Computed values

Crystal  Space group  System  Theory  Remark  Surface energy per unit area [J/m^2]
Cd$_{5}$S$_{2}$SeTe$_{2}$(11-20) slab  #160  8.7 Å film  DFT-PBE  doubtful: it includes the strain energy of another functional's geometry  0.19